Relaxed structures from a DFT study of CH3 adsorbed on Si-terminated CoSi2(111) precovered with 1.8 PF3 per nm²

They can include metastable forms and reference structures, such as a clean host or a free molecule. Learned potentials proposed many of the starting structures, and made any amorphous part.

A slab (CCo36F6H3P2Si72), relaxed in rev-vdW-DF2 with the first 54 atoms held:
120
Lattice="11.3475 0 0 -5.6737 9.8272 0 0 0 27.5" pbc="T T F"
Si 0 2.184 6
Si 3.783 2.184 6
Si 7.565 2.184 6
Si -1.891 5.46 6
Si 1.891 5.46 6
Si 5.674 5.46 6
Si -3.782 8.735 6
Si 0 8.735 6
Si 3.783 8.735 6
Co 1.891 1.092 6.772
Co 5.674 1.092 6.772
Co 9.456 1.092 6.772
Co 0 4.368 6.772
Co 3.783 4.368 6.772
Co 7.565 4.368 6.772
Co -1.891 7.643 6.772
Co 1.891 7.643 6.772
Co 5.674 7.643 6.772
Si 0 0 7.544
Si 3.783 0 7.544
Si 7.565 0 7.544
Si -1.891 3.276 7.544
Si 1.891 3.276 7.544
Si 5.674 3.276 7.544
Si -3.783 6.552 7.544
Si 0 6.552 7.544
Si 3.783 6.552 7.544
Si 1.891 1.092 9.088
Si 5.674 1.092 9.088
Si 9.456 1.092 9.088
Si 0 4.368 9.088
Si 3.783 4.368 9.088
Si 7.565 4.368 9.088
Si -1.891 7.643 9.088
Si 1.891 7.643 9.088
Si 5.674 7.643 9.088
Co 0 0 9.861
Co 3.783 0 9.861
Co 7.565 0 9.861
Co -1.891 3.276 9.861
Co 1.891 3.276 9.861
Co 5.674 3.276 9.861
Co -3.783 6.552 9.861
Co 0 6.552 9.861
Co 3.783 6.552 9.861
Si 0 2.184 10.633
Si 3.783 2.184 10.633
Si 7.565 2.184 10.633
Si -1.891 5.46 10.633
Si 1.891 5.46 10.633
Si 5.674 5.46 10.633
Si -3.782 8.735 10.633
Si 0 8.735 10.633
Si 3.783 8.735 10.633
Si 3.797 0.015 12.187
Si -1.88 3.269 12.174
Si 1.886 3.258 12.189
Si 5.705 3.258 12.188
Si 0.032 6.534 12.188
Si 7.557 6.532 12.175
Si 3.796 6.564 12.187
Si -5.656 9.817 12.173
Si 1.909 9.822 12.168
Co -1.879 5.452 12.926
Co -3.769 8.727 12.928
Co 0.024 8.733 12.91
Co -0.015 2.161 12.965
Co 3.792 2.207 12.969
Co 7.602 2.158 12.954
Co 1.927 5.438 12.969
Co 5.655 5.435 12.973
Co 3.792 8.761 12.955
Si -1.878 7.641 13.649
Si 1.897 1.084 13.694
Si 5.684 1.09 13.692
Si 0.004 4.362 13.692
Si 7.573 4.362 13.674
Si 1.904 7.641 13.69
Si 5.682 7.639 13.675
Si 9.461 1.087 13.757
Si 3.79 4.364 13.795
Si -1.908 5.501 15.233
Si -3.756 8.699 15.235
Si 0.002 8.735 15.191
Si 7.617 2.15 15.253
Si -0.054 2.153 15.263
Si 3.787 2.207 15.283
Si 1.916 5.45 15.282
Si 5.663 5.455 15.309
Si 3.78 8.796 15.255
Co 7.565 4.356 15.947
Co -1.859 7.665 15.931
Co 1.888 1.092 15.988
Co 5.682 1.099 15.993
Co -0.003 4.368 15.988
Co 1.901 7.649 15.99
Co 5.661 7.652 15.951
Co 9.454 1.092 16.391
Co 3.772 4.363 16.398
Si 1.791 3.221 16.634
Si 5.765 3.235 16.645
Si -1.902 3.388 16.642
Si -0.002 6.566 16.643
Si 3.79 6.658 16.647
Si -5.582 9.767 16.647
Si -1.885 9.822 16.642
Si 1.792 9.772 16.671
Si -3.77 6.562 16.776
P 9.46 1.1 18.457
P 3.711 4.332 18.465
C -3.617 6.651 18.666
H -2.685 6.154 18.975
H -3.585 7.706 18.977
H 6.877 6.156 19.145
F -0.699 1.788 19.245
F 3.692 2.952 19.24
F 2.509 5.009 19.241
F 8.281 1.786 19.261
F 4.872 4.999 19.315
F 3.793 9.564 19.263

A slab (CCo36F6H3P2Si72), relaxed in rev-vdW-DF2 with the first 54 atoms held:
120
Lattice="11.3475 0 0 -5.6737 9.8272 0 0 0 27.5" pbc="T T F"
Si 0 2.184 6
Si 3.783 2.184 6
Si 7.565 2.184 6
Si -1.891 5.46 6
Si 1.891 5.46 6
Si 5.674 5.46 6
Si -3.782 8.735 6
Si 0 8.735 6
Si 3.783 8.735 6
Co 1.891 1.092 6.772
Co 5.674 1.092 6.772
Co 9.456 1.092 6.772
Co 0 4.368 6.772
Co 3.783 4.368 6.772
Co 7.565 4.368 6.772
Co -1.891 7.643 6.772
Co 1.891 7.643 6.772
Co 5.674 7.643 6.772
Si 0 0 7.544
Si 3.783 0 7.544
Si 7.565 0 7.544
Si -1.891 3.276 7.544
Si 1.891 3.276 7.544
Si 5.674 3.276 7.544
Si -3.783 6.552 7.544
Si 0 6.552 7.544
Si 3.783 6.552 7.544
Si 1.891 1.092 9.088
Si 5.674 1.092 9.088
Si 9.456 1.092 9.088
Si 0 4.368 9.088
Si 3.783 4.368 9.088
Si 7.565 4.368 9.088
Si -1.891 7.643 9.088
Si 1.891 7.643 9.088
Si 5.674 7.643 9.088
Co 0 0 9.861
Co 3.783 0 9.861
Co 7.565 0 9.861
Co -1.891 3.276 9.861
Co 1.891 3.276 9.861
Co 5.674 3.276 9.861
Co -3.783 6.552 9.861
Co 0 6.552 9.861
Co 3.783 6.552 9.861
Si 0 2.184 10.633
Si 3.783 2.184 10.633
Si 7.565 2.184 10.633
Si -1.891 5.46 10.633
Si 1.891 5.46 10.633
Si 5.674 5.46 10.633
Si -3.782 8.735 10.633
Si 0 8.735 10.633
Si 3.783 8.735 10.633
Si 7.578 0.017 12.175
Si -1.86 3.258 12.188
Si 1.905 3.263 12.168
Si 5.67 3.258 12.187
Si -0.006 6.531 12.187
Si 3.814 6.533 12.187
Si -3.77 6.564 12.189
Si -5.662 9.821 12.174
Si -1.874 9.817 12.173
Co 1.905 5.44 12.91
Co 0.014 8.727 12.927
Co 3.795 8.728 12.926
Co 0.041 2.165 12.954
Co 3.765 2.162 12.955
Co 7.577 2.212 12.973
Co -1.907 5.439 12.969
Co 5.711 5.439 12.969
Co -3.77 8.76 12.965
Si 1.9 7.633 13.648
Si 5.681 1.086 13.675
Si 9.465 1.087 13.673
Si 0.007 4.359 13.692
Si 3.791 4.357 13.69
Si -1.882 7.641 13.693
Si 5.681 7.642 13.692
Si 1.897 1.09 13.757
Si 7.571 4.363 13.794
Si 1.892 5.457 15.191
Si 0.044 8.73 15.234
Si 3.738 8.729 15.232
Si 0.056 2.156 15.253
Si 3.728 2.156 15.255
Si 7.563 2.195 15.309
Si -1.909 5.444 15.283
Si 5.694 5.442 15.282
Si -3.783 8.797 15.263
Co 5.66 1.099 15.95
Co 9.467 1.098 15.946
Co 1.889 7.604 15.931
Co -0.002 4.357 15.993
Co 3.782 4.356 15.99
Co -1.894 7.646 15.988
Co 5.671 7.646 15.987
Co 1.89 1.093 16.391
Co 7.564 4.379 16.398
Si -1.81 3.217 16.645
Si 5.585 3.216 16.647
Si 0.007 6.548 16.641
Si 3.768 6.546 16.642
Si -3.785 6.666 16.634
Si -1.793 9.778 16.647
Si 5.57 9.78 16.641
Si 1.889 3.388 16.672
Si 1.888 9.81 16.773
P 1.886 1.081 18.458
P 7.56 4.449 18.466
C 1.89 9.635 18.663
H 0.995 9.076 18.975
H 2.788 9.081 18.973
H 7.562 0.795 19.141
F -2.601 5.154 19.241
F 6.373 5.153 19.241
F -3.79 9.534 19.244
F 0.702 1.759 19.262
F 3.07 1.756 19.264
F 7.561 3.11 19.316

A slab (CCo36F6H3P2Si72), relaxed in rev-vdW-DF2 with the first 54 atoms held:
120
Lattice="11.3475 0 0 -5.6737 9.8272 0 0 0 27.5" pbc="T T F"
Si 0 2.184 6
Si 3.783 2.184 6
Si 7.565 2.184 6
Si -1.891 5.46 6
Si 1.891 5.46 6
Si 5.674 5.46 6
Si -3.782 8.735 6
Si 0 8.735 6
Si 3.783 8.735 6
Co 1.891 1.092 6.772
Co 5.674 1.092 6.772
Co 9.456 1.092 6.772
Co 0 4.368 6.772
Co 3.783 4.368 6.772
Co 7.565 4.368 6.772
Co -1.891 7.643 6.772
Co 1.891 7.643 6.772
Co 5.674 7.643 6.772
Si 0 0 7.544
Si 3.783 0 7.544
Si 7.565 0 7.544
Si -1.891 3.276 7.544
Si 1.891 3.276 7.544
Si 5.674 3.276 7.544
Si -3.783 6.552 7.544
Si 0 6.552 7.544
Si 3.783 6.552 7.544
Si 1.891 1.092 9.088
Si 5.674 1.092 9.088
Si 9.456 1.092 9.088
Si 0 4.368 9.088
Si 3.783 4.368 9.088
Si 7.565 4.368 9.088
Si -1.891 7.643 9.088
Si 1.891 7.643 9.088
Si 5.674 7.643 9.088
Co 0 0 9.861
Co 3.783 0 9.861
Co 7.565 0 9.861
Co -1.891 3.276 9.861
Co 1.891 3.276 9.861
Co 5.674 3.276 9.861
Co -3.783 6.552 9.861
Co 0 6.552 9.861
Co 3.783 6.552 9.861
Si 0 2.184 10.633
Si 3.783 2.184 10.633
Si 7.565 2.184 10.633
Si -1.891 5.46 10.633
Si 1.891 5.46 10.633
Si 5.674 5.46 10.633
Si -3.782 8.735 10.633
Si 0 8.735 10.633
Si 3.783 8.735 10.633
Si -1.861 3.258 12.188
Si 1.899 3.294 12.187
Si 5.662 3.259 12.184
Si 0.014 6.541 12.176
Si 3.786 6.549 12.167
Si -3.774 6.57 12.184
Si -1.85 9.803 12.181
Si 1.907 9.82 12.176
Si 5.662 9.811 12.187
Co 3.763 2.152 12.95
Co 7.574 2.182 12.915
Co -1.885 5.452 12.915
Co 5.677 5.458 12.923
Co -3.765 8.768 12.95
Co 0.035 2.164 12.966
Co 1.899 5.487 12.983
Co 0.046 8.709 12.961
Co 3.763 8.715 12.983
Si 5.682 1.085 13.681
Si 9.459 1.086 13.693
Si 0.006 4.368 13.693
Si 3.789 4.361 13.663
Si 7.562 4.369 13.679
Si -1.881 7.64 13.681
Si 5.683 7.641 13.663
Si 1.894 1.09 13.78
Si 1.906 7.635 13.788
Si 7.565 2.214 15.202
Si -1.917 5.444 15.202
Si 5.66 5.467 15.236
Si 0.022 2.171 15.279
Si 3.757 2.158 15.259
Si 1.911 5.535 15.311
Si 0.058 8.702 15.257
Si 3.727 8.68 15.311
Si -3.773 8.771 15.259
Co 3.773 4.344 15.928
Co 5.689 7.663 15.928
Co 5.671 1.084 15.974
Co 9.454 1.097 15.985
Co -0.006 4.367 15.985
Co 7.554 4.374 15.993
Co -1.886 7.649 15.974
Co 1.894 1.09 16.393
Co 1.892 7.643 16.427
Si 5.675 3.265 16.625
Si 1.891 3.377 16.627
Si -3.773 6.556 16.625
Si -1.803 9.776 16.634
Si 5.586 9.777 16.627
Si 7.564 0.126 16.651
Si 9.438 3.287 16.668
Si -0.11 6.489 16.651
Si 3.92 6.472 16.873
P 1.889 1.093 18.461
P 1.638 7.791 18.476
H 5.418 5.608 18.613
C 4.465 6.157 18.681
F 0.371 8.523 19.086
H 3.741 5.535 19.223
H 4.639 7.094 19.225
F 0.703 1.778 19.252
F 3.073 1.778 19.259
F -3.787 9.552 19.259
F 1.529 6.486 19.37
F 2.714 8.54 19.369

A slab (Co36F6P2Si72), relaxed in rev-vdW-DF2 with the first 54 atoms held:
116
Lattice="11.3475 0 0 -5.6737 9.8272 0 0 0 27.5" pbc="T T F"
Si 0 2.184 6
Si 3.783 2.184 6
Si 7.565 2.184 6
Si -1.891 5.46 6
Si 1.891 5.46 6
Si 5.674 5.46 6
Si -3.782 8.735 6
Si 0 8.735 6
Si 3.783 8.735 6
Co 1.891 1.092 6.772
Co 5.674 1.092 6.772
Co 9.456 1.092 6.772
Co 0 4.368 6.772
Co 3.783 4.368 6.772
Co 7.565 4.368 6.772
Co -1.891 7.643 6.772
Co 1.891 7.643 6.772
Co 5.674 7.643 6.772
Si 0 0 7.544
Si 3.783 0 7.544
Si 7.565 0 7.544
Si -1.891 3.276 7.544
Si 1.891 3.276 7.544
Si 5.674 3.276 7.544
Si -3.783 6.552 7.544
Si 0 6.552 7.544
Si 3.783 6.552 7.544
Si 1.891 1.092 9.088
Si 5.674 1.092 9.088
Si 9.456 1.092 9.088
Si 0 4.368 9.088
Si 3.783 4.368 9.088
Si 7.565 4.368 9.088
Si -1.891 7.643 9.088
Si 1.891 7.643 9.088
Si 5.674 7.643 9.088
Co 0 0 9.861
Co 3.783 0 9.861
Co 7.565 0 9.861
Co -1.891 3.276 9.861
Co 1.891 3.276 9.861
Co 5.674 3.276 9.861
Co -3.783 6.552 9.861
Co 0 6.552 9.861
Co 3.783 6.552 9.861
Si 0 2.184 10.633
Si 3.783 2.184 10.633
Si 7.565 2.184 10.633
Si -1.891 5.46 10.633
Si 1.891 5.46 10.633
Si 5.674 5.46 10.633
Si -3.782 8.735 10.633
Si 0 8.735 10.633
Si 3.783 8.735 10.633
Si 7.579 0.018 12.187
Si -1.86 3.258 12.186
Si 1.903 3.268 12.175
Si 5.667 3.258 12.186
Si -0.008 6.531 12.187
Si 3.815 6.533 12.188
Si -3.771 6.566 12.186
Si -5.662 9.821 12.174
Si -1.877 9.819 12.174
Co 1.904 5.452 12.917
Co 0.014 8.728 12.916
Co 3.795 8.728 12.916
Co 0.036 2.163 12.962
Co 3.768 2.161 12.963
Co 7.576 2.211 12.963
Co -1.908 5.436 12.962
Co 5.712 5.437 12.962
Co -3.77 8.759 12.962
Si 5.681 1.086 13.694
Si 9.465 1.087 13.696
Si 0.009 4.362 13.696
Si 3.789 4.362 13.695
Si -1.882 7.64 13.693
Si 1.899 7.639 13.681
Si 5.682 7.641 13.694
Si 1.897 1.089 13.762
Si 7.571 4.364 13.789
Si 1.891 5.486 15.206
Si 0.024 8.722 15.205
Si 3.759 8.722 15.205
Si 0.05 2.155 15.264
Si 3.731 2.155 15.265
Si 7.564 2.206 15.276
Si -1.91 5.449 15.275
Si 5.693 5.448 15.274
Si -3.784 8.795 15.264
Co 5.671 1.093 15.991
Co 9.454 1.093 15.993
Co -0.002 4.368 15.993
Co 3.782 4.368 15.992
Co -1.894 7.645 15.989
Co 1.89 7.644 16
Co 5.672 7.644 15.99
Co 1.888 1.093 16.392
Co 7.563 4.37 16.395
Si -1.805 3.225 16.648
Si 5.58 3.224 16.647
Si -3.785 6.66 16.643
Si 1.889 3.395 16.669
Si 0.004 6.559 16.672
Si 3.771 6.558 16.674
Si -1.793 9.771 16.669
Si 1.887 9.82 16.672
Si 5.568 9.77 16.668
P 1.885 1.092 18.461
P 7.557 4.385 18.464
F 0.701 1.775 19.258
F 3.07 1.774 19.258
F 7.558 3.024 19.269
F -2.605 5.076 19.251
F 6.372 5.076 19.251
F -3.788 9.551 19.255
